| compound | symmetry | system | functional | remark | result |
|---|---|---|---|---|---|
| RhGeTe | Pbca | (1 0 0) slab, film thickness 9.5 Å | PBEsol | - | surface energy 1.23 J/m2 |
| Y4AuCu2Zn | R-3m | Li substituting for Au, 1 in 4 | PET-OMat-S (machine-learned potential) | - | substitution energy 1.97 eV |
| BaSrPt2Al3 | Cm | - | PBEsol | - | density of states within about 0.4 eV of the Fermi level 0.489 states/eV per atom; shear modulus (Hill average) 34.56 GPa; Young's modulus (Hill average) 89.18 GPa; highest zone-centre vibration of the computed cell 324.9 cm⁻¹; energy of mixing from Sr2Pt2Al3 and Ba2Pt2Al3 in the C2/m structure 11.46 meV/atom; Poisson's ratio (Hill average) 0.290 |
| Hf2Zr2VN5 | C2/m | (1 0 0) slab, film thickness 13.7 Å | r²SCAN | - | calculated band gap 0.00 eV |
| Ti8Al2CN3O2 | Cm | - | MACE-MPA-0 (machine-learned potential) | - | volume 11.5 Å³/atom |
| ScSe2 | - | Ti substituting for Sc in a sheet, 1 in 12 | PBEsol | - | net spin moment of the cell 1 μB; largest spin moment on one atom 0.273 μB |
| Mg2HfCu9 | R-3m | cobalt at the copper position (Co_Cu) (site 1 of 3), on 1 of 36 sublattice sites | PBEsol | - | density of states within about 0.4 eV of the Fermi level 0.528 states/eV per atom; spin polarisation near the Fermi level -1.95 % |
| ScSiGeTaO8 | I-4m2 | niobium at the tantalum position (Nb_Ta), on 1 of 4 sublattice sites | PBEsol | - | calculated widest gap near the Fermi level 3.314 eV; calculated gap between filled and empty levels 3.314 eV |
| Li2ZrO3 | Cmmm | (100) surface, 6.3 Å film | HSE06 | - | electron affinity 1.99 eV |
| tetragonal SrHfO3 | - | tantalum at the strontium position (Ta_Sr), on 1 of 8 sublattice sites | vdW-DF-C09 | doubtful: it includes the strain energy of another functional's geometry | substitution energy 7.69 eV |
| CoPtF6 | R-3 | - | PBEsol+U | - | largest spin moment on one atom 2.765 μB |
| Cs2OsO2Cl4 | I4/mmm | (1 0 0) slab, film thickness 14.4 Å | PBEsol | - | surface energy 0.09 J/m2 |